When intermetallic VRh2Sn (space group I4/mmm, #139) is calculated with AM05, the calculated band gap is 0.0 eV.
We ran LDA on intermetallic CoPdNi4 (space group P2/m, #10) (remark: doubtful: it includes the strain energy of another functional's geometry) and found that its energy of mixing from CoNi2 and PdNi2 in the I4/mmm structure is 35.93 meV/atom.
We ran r2SCANh on thallium bismuth sulfide (TlBiS2) (space group R-3m, #166) and found that its calculated band gap is 1.1 eV. Experiment gives it a band gap of 0.4 eV.
When intermetallic PdAuNiSn2 (space group P3m1, #156) (-0.5% biaxial strain parallel to (10-10)) is calculated with BLYP, the calculated band gap is 0.0 eV.
We ran PET-OMat-S+D3(BJ) (machine-learned potential) on Zr3SSe5 (space group P3m1, #156) (-1% biaxial strain parallel to (0001)) and found that its volume is 24 Å³/atom.
We ran HSE06 on intermetallic LaNi2Ga (space group R-3m, #166) and found that its density of states within about 0.2 eV of the Fermi level is 0.523 states/eV per atom, its mean Fermi velocity is 5.108 10⁵ m/s, its shear modulus (Hill average) is 33.59 GPa, its Young's modulus (Hill average) is 89.71 GPa, its elastic constant C11 is 169.0 GPa and its elastic constant C12 is 69.86 GPa.
When Ga2Se2S3 (space group C2/m) is calculated with LDA, the hole mass (harmonic mean over directions) is 0.290 m_e and the highest zone-centre vibration of the computed cell is 359.4 cm⁻¹.
When intermetallic YScZr (space group P3m1, #156) is calculated with PBEsol (remark: without LO-TO splitting), the top optical phonon is 185 cm-1.
When intermetallic CaNi3In2 (space group P6/mmm, #191) is calculated with PBEsol, the elastic constant C33 is 231.8 GPa, the elastic constant C44 is 57.61 GPa, the Drude plasma energy (mean over directions) is 4.503 eV, the Drude plasma energy (in the basal plane) is 2.711 eV, the Drude plasma energy (along c) is 6.792 eV and the resistivity times mean free path, ρλ (mean over directions) is 15.41 10⁻¹⁶ Ω m².
We ran HISS on intermetallic Li2PdIn (space group F-43m, #216) and found that its volume is 16 Å³/atom.
When GeInSbSe (space group P3m1, #156) is calculated with r2SCAN+D3(BJ) (remark: without LO-TO splitting), the top optical phonon is 263 cm-1.
We ran r2SCAN on silver niobium sulfide (Ag3NbS4) (space group P-43m, #215) and found that its hole mass (harmonic mean over directions) is 0.772 m_e.